| formula | case | theory | remark | 1D configuration coordinate offset ΔQ, charge states 0/-1 [amu^½ Å] |
|---|---|---|---|---|
| interstitial O near the HfO₂/Ge(001) interface | 5.9 Å into the amorphous HfO2 from interface 1, the upper (001) face of Ge against HfO2, bonded to 3 Hf + 1 O at charge 0, bonded to 3 Hf at charge -2 | hybrid DFT (HSE06) | one site in one model; one charge is only metastable; this method missed its lab check; includes rebonding | 20.3 |